First-principles data

At the r2SCAN meta-GGA level, FeNi$_{15}$Cu$_{4}$ [P4/mmm] shows an average QTAIM charge of Fe of 0.53 e, an average QTAIM charge of Ni of -0.05 e and an average QTAIM charge of Cu of 0.04 e.
According to r2SCAN meta-GGA, LaIr2Al9 [I41/amd] has a shortest Ir–Al distance of 2.59 Å and a shortest La–Al distance of 3.34 Å.
At the r2SCAN meta-GGA level, ScB$_{12}$H$_{12}$ [C2/c] shows a cell volume per atom of 9 Å3/atom.
According to r2SCAN+U shifted to the HSE06 gap, Ni$_{3}$Ti$_{3}$Te$_{2}$O$_{16}$ [Cm] has a calculated energy difference ΔE (absorption onset minus band gap) of 0.01 eV, a direct optical absorption onset E$_{onset}$ at 10 μm⁻¹ of 2.67 eV, a direct optical absorption coefficient α at λ = 589 nm of 6.5 per μm and an ideal solar cell efficiency for a 0.5 μm thick absorber with direct absorption only of 28.4 %.
According to r2SCAN meta-GGA, CaTi$_{2}$O$_{5}$ [Cmcm] has a magnitude of C$_{Q}$(Ti) of 8.51 MHz and a highest-frequency Ti NQR line of 1.71 MHz.
At the r2SCAN meta-GGA level, Na$_{6}$PdF$_{8}$ [Fm$\bar{3}$m] shows an electron effective mass m$_{n}$* (density of states) of 7.9 m0, an effective density of states in the conduction band at 300 K of 5.6e+20 cm⁻³, a ΔE to next CB (same spin) of 0.00 eV, a hole effective mass m$_{p}$* of 13 m0, a m$_{dh}$* of 10 m0 and a N$_{v}$ at 300 K of 8.1e+20 cm⁻³.
According to HSE06 hybrid DFT, Fr5CuO2Te [P4/mmm] has a calculated bandgap energy of 1.5 eV.
According to r2SCAN meta-GGA, MgHfIr$_{2}$ [Fm$\bar{3}$m] has an ε′(633 nm) of -11 and an optical dielectric constant (imaginary part, 633 nm) of 16.
According to r2SCAN+U, Cu3DyPb2Sr2O8 [P4/mmm] has a cell volume per atom of 14 Å3/atom.
According to r2SCAN meta-GGA, Rh$_{7}$IrPt$_{4}$ [P$\bar{3}$m1] has a ρλ figure of merit along the worst transport axis of 7.40 ×10⁻¹⁶ Ω m² and a current spin polarisation P of -1 %.
At the r2SCAN meta-GGA level, BiPtAlO$_{6}$ [P$\bar{3}$1c] shows an absorption cross section per particle volume (C$_{abs}$/V) for a small sphere immersed in water, 400 to 700 nm of 10 μm²/μm³ and an absorption cross section per particle volume (C$_{abs}$/V) for a small sphere immersed in water, 700 to 1350 nm of 8.3 μm²/μm³.
At the r2SCAN meta-GGA level, RhPd$_{12}$Cu$_{3}$ [P4/mmm] shows a calculated bandgap energy of 0.0 eV.
According to r2SCAN meta-GGA, Ni2Pt3Au [P4/mmm] has a Bader volume averaged over Ni sites of 9.7 Å^3, a Bader volume averaged over Pt sites of 16.6 Å^3 and a Bader volume averaged over Au sites of 16.3 Å^3.
At the r2SCAN+U+rVV10 level, NaTlFe2Br8 [C2/m] shows a C11 of 17.6 GPa, a C12 of 5.9 GPa, a C13 of 9.1 GPa, a C22 of 25.1 GPa, a C23 of 12.7 GPa and a C33 of 17.2 GPa.
At the r2SCAN meta-GGA level, Ta$_{6}$Nb$_{2}$Au [C2/m] shows an unscreened plasma frequency of 3.56 eV, a √⟨v_F²⟩ of 3.39 ×10⁵ m/s, a ρλ of 14.4 ×10⁻¹⁶ Ω m², a smallest intraband plasma frequency of 3.30 eV, a maximum plasma frequency of 3.91 eV and a resistivity–mean free path product along the best axis of 12.4 ×10⁻¹⁶ Ω m².
At the r2SCAN meta-GGA level, Mg2Pt3Al [Cmmm] shows an unscreened Drude plasma energy of 6.61 eV, a smallest principal Drude plasma energy ħω_p of 5.77 eV, a lowest plasmon energy of 18.63 eV, a −ε′/ε″ (633 nm) of 0.42, an opaque-surface solar absorptance α$_{sol}$ of 34 % and a visible light transmission (VLT) through a 10 nm film of 29 %.
At the r2SCAN+U level, Sr$_{2}$Pb$_{2}$EuCu$_{3}$O$_{8}$ [P4/mmm] shows a total magnetic moment per atom of 0.0 μB/atom.
According to r2SCAN meta-GGA, Mg2Pb [Pnma] has an ε′(633 nm) of 11 and an optical dielectric constant (imaginary part, 633 nm) of 44.
According to r2SCAN meta-GGA, Mg$_{2}$IrCu [Fm$\bar{3}$m] has a reflectivity for light of wavelength 450 nm of 55 %, a reflectivity for light of wavelength 550 nm of 65 %, a reflectivity for light of wavelength 633 nm of 69 % and a reflectivity for light of wavelength 650 nm of 69 %.
According to r2SCAN meta-GGA, RaTiO3 [Pm-3m] has an enthalpy of formation of -3.3 eV atom⁻¹.
At the r2SCAN+rVV10 shifted to the HSE06 gap level, Li$_{3}$PoO$_{3}$(OH) [P2$_{1}$/m] shows a static refractive index n(0) of 1.87, an electronic part of the relative permittivity (ε$_{el}$) of 3.51, an index of refraction at 589 nm of 1.92, a long-wavelength refractive-index anisotropy of 0.058, a 589 nm birefringence of 0.065 and an Abbe number V$_{d}$ of 29.
At the r2SCAN meta-GGA level, ErZnGa [P6$_{3}$mc] shows a lightness in the CIE L*a*b* color space of 79, a color coordinate a* of 3, a CIELAB b* of 9 and a chroma (C*$_{ab}$) of 9.
At the r2SCAN+rVV10 level, Ba$_{2}$NpSnS$_{6}$ [P2$_{1}$/c] shows a saturation magnetic polarisation J$_{s}$ of 0.13 T.
According to r2SCAN meta-GGA, La2RuP [Amm2] has a main component V$_{zz}$ of the EFG tensor at Ru of 7.30 ×10²¹ V/m², a Ru-site field-gradient asymmetry parameter of 0.79, a magnitude of C$_{Q}$(Ru) of 81.2 MHz, a highest-frequency Ru NQR line of 22.2 MHz, a main component V$_{zz}$ of the EFG tensor at P of -2.49 ×10²¹ V/m² and a P-site field-gradient asymmetry parameter of 0.55.
According to r2SCAN meta-GGA, Zr$_{2}$Mo [C2/m] has a 4d-projected local density of states at the Fermi level per eV per zirconium atom of 0.87 and a 4d-projected local density of states at the Fermi level per eV per molybdenum atom of 1.06.
According to r2SCAN meta-GGA, Tl$_{3}$PbCu$_{2}$F$_{9}$ [C2/m] has an enthalpy of formation of -2.0 eV atom⁻¹.
At the r2SCAN meta-GGA level, CuMgP$_{4}$O$_{12}$ [C2/c] shows a N$_{v}$ at 300 K of 3.4e+20 cm⁻³, an energy separation to the next valence band of the same spin of 0.00 eV and a splitting between the highest spin-up and highest spin-down valence states of 0.58 eV.
According to r2SCAN meta-GGA, NaSrInF$_{6}$ [P$\bar{3}$1c] has a hole effective mass along the c axis of 13 m0.
At the r2SCAN+U level, Sr$_{3}$CoNbO$_{7}$ [Cm] shows an energy separation to the next valence band of the same spin of 0.52 eV.
According to HSE06 hybrid DFT, Sr3PuRe2N8 [P-3m1] has a calculated bandgap energy of 2.1 eV.
According to r2SCAN meta-GGA, Ba$_{2}$SrSc$_{2}$O$_{6}$ [I4/mmm] has an average QTAIM charge of Ba of 1.52 e, an average QTAIM charge of Sr of 1.59 e, an average QTAIM charge of Sc of 1.99 e and an average QTAIM charge of O of -1.44 e.
At the r2SCAN meta-GGA level, YFe2Co [R-3m] shows a m(Fe) of 2.76 Bohr magnetons.